bare HfO2(-111) in the monoclinic phase, reaction H2O → OH* + H* (dissociative adsorption), cell area 1.31 nm² by r²SCAN+rVV10 -> change in the cell's outward dipole with the products adsorbed, from the surface before the step 0.06 e Å
reaction Ni(CH2CHCH2)2* → Ni(CH2CHCH2)(CH2CCH2)* + H* on Ni-terminated δ-Ni2Si(100) (axes b < a < c) precovered with 7.6 H per nm², supercell area of 1.05 nm² by r²SCAN+rVV10//rev-vdW-DF2 (remark: the same calculation in rev-vdW-DF2 missed its lab check on clean surfaces' barriers; the layer rearranges into a higher form than its reference, and a lower one may exist; the barrier may be too low, as DFT didn't follow the whole path; it binds differently on the clean surface) -> difference in gas-referenced transition-state energy between the covered and clean surfaces (covered − clean) 0.72 eV